crystal; space group; case; theory; remark; result; observed
cobalt cyanamide; P6_3/mmc, no. 194; (0001) biaxial strain, ε = -3%; PET-OMAD-S (machine-learned potential); -; lowest optical phonon frequency at Γ (imaginary shown as negative) 100.2 1/cm; -
tetragonal zircon BiVO4; I41/amd; +3% uniaxial strain along [001]; HSE06; -; computed smallest direct gap 3.685 eV; -
Ga2La4N; I4/mmm, no. 139; -; PET-MAD-S 1.6 (machine-learned potential); -; "elastic constant C44 19.58 GPa; ν_H 0.297; longitudinal wave velocity of the polycrystalline aggregate 3.815 km s⁻¹; transverse sound velocity v_t of the polycrystalline aggregate 2.049 km s⁻¹; θ_D from elastic constants 224.8 K"; -
O3Sn2Zn; C2/m, no. 12; -; optB88-vdW; -; density of states within about 0.4 eV of the Fermi energy 0.169 states/eV per atom; -
Br4Cl2InRbSn; C2, no. 5; -; HSE06+BSE; -; exciton binding energy (lowest direct state) 1.197 eV; -
Y3ScO6; R-3; -; r²SCAN+D3(BJ); -; E_form -3.93 eV/atom; -
CuPd6Pt; Fm-3m, no. 225; -; PBEsol; -; computed E_gap 0.00 eV; -
rutile (titanium(IV) oxide); -; at 2.5 GPa; HSE06; -; computed E_gap 3.45 eV; TiO2 (rutile, P42/mnm) at ambient pressure: band gap 3.05 eV (approximate)
BBaFO3Zn; P-6, no. 174; +3% biaxial strain parallel to (11-20), zero out-of-plane strain; HSE06; -; computed smallest direct gap 5.821 eV; -
Ga3PSb2; Imm2, no. 44; -; PBEsol; -; E_form -0.18 eV/atom; -
SrPb4; I4/mmm; -; PBEsol; -; "density of states within about 0.2 eV of the Fermi energy 0.404 states/eV per atom; elastic constant C11 34.10 GPa; elastic constant C12 34.25 GPa; elastic constant C13 34.88 GPa; elastic constant C33 63.53 GPa; elastic constant C44 5.49 GPa"; -
Ag4La3LuO4; I4mm, no. 107; -; MACE-MPA-0 (machine-learned potential); doubtful: the cell and its end members may not have kept one structure; mixing energy relative to LaAgO and LuAgO in the P4/nmm structure 11.96 meV/atom; -
NbWO4; P-421m; -; PBEsol; -; "cell parameter a 4.924 angstrom; c lattice constant 5.630 angstrom; volumetric mass density 8.291 g cm⁻³; mean NN distance 1.992 angstrom"; -
AlAs3In3Sb; Amm2, no. 38; -; PBEsol; -; lowest optical phonon frequency at Γ (imaginary shown as negative) 38.68 1/cm; -
HfNbC2; R3m; on the lattice of TiNbC2; TM; -; "density of states within about 0.2 eV of the Fermi energy 0.451 states/eV per atom; Fermi-surface average of v_F 3.286 10⁵ m/s"; -
Mn3RuSn8; P422, no. 89; -; mBEEF; -; magnetic moment 0.83 μB/atom; -
KNaPH; P3m1; -; r²SCAN+D3(BJ)-ATM; -; E_form -0.44 eV/atom; -
rocksalt hafnium(III) nitride; Fm-3m, no. 225; sheared by +3.6% between the [110] and [001] axes; optB88-vdW; without LO-TO splitting; highest Γ-point phonon frequency 488 1/cm; -
Cd2MgSeTe2; Cm, no. 8; at 4 GPa; r²SCAN; -; cell volume per atom 29.9 A^3/atom; -
Co2FeSi; Fm-3m, no. 225; -3.6% uniaxial deformation along [001]; MACE-MPA-0 (machine-learned potential); without LO-TO splitting; highest Γ-point phonon frequency 300 1/cm; -
Ge2PtS2Te; P3m1, no. 156; -; PBEsol; -; "elastic constant C33 77.47 GPa; elastic constant C44 33.74 GPa; ν_H 0.363; longitudinal wave velocity of the polycrystalline aggregate 3.752 km s⁻¹; transverse sound velocity v_t of the polycrystalline aggregate 1.739 km s⁻¹; θ_D from elastic constants 217.3 K"; -
Al4N3P; Pm, no. 6; (001) biaxial strain, ε = +3%; TPSS; -; cell volume per atom 13.1 A^3/atom; -
Co4NbRh; F-43m, no. 216; -; LDA (VWN); -; magnetic moment 0.84 μB/atom; -
HfSn2S6; R-3; at 2 GPa; rVV10; without LO-TO splitting; highest Γ-point phonon frequency 322 1/cm; -
LiNbTe2; P6_3/mmc, no. 194; -; r²SCAN; -; E_form -0.78 eV/atom; -
Cd4SeTe4Zn; I-4m2, no. 119; -; HSE06; -; "cell parameter a 4.517 angstrom; c lattice constant 32.05 angstrom; volumetric mass density 5.607 g cm⁻³; mean NN distance 2.744 angstrom"; -
Co3Ga2B2; Cmmm; -; r²SCAN+rVV10; doubtful: it includes the strain energy of another functional's geometry; E_form -0.13 eV/atom; -
MnPtNi4; Cmmm; -0.75% uniaxial strain along [100]; PBEsol; without LO-TO splitting; highest Γ-point phonon frequency 269 1/cm; -
AlIn3P3Sb; R3m, no. 160; -; PET-OMAD-S (machine-learned potential); -; B_0 61 GPa; -
r-boron nitride; R3m, no. 160; -1.5% uniaxial deformation along [11-20]; rev-vdW-DF2; -; lowest optical phonon frequency at Γ (imaginary shown as negative) 738.2 1/cm; -
InKNbTe4Tl; I222, no. 23; -; PET-OMat-S (machine-learned potential); -; cell volume per atom 37.9 A^3/atom; -
B1 magnesium telluride; -; at 0.5 GPa; PBEsol; -; "mean clamped-ion dielectric constant 9.103; directionally averaged lattice thermal conductivity κ_L at 300 K 6.066 W/m-K; mean phonon thermal conductivity κ_ph at 300 K, excluding phonon-isotope scattering 6.199 W/m-K; directionally averaged long-wavelength refractive index 3.017; birefringence Δn (n_e − n_o) 0.000"; -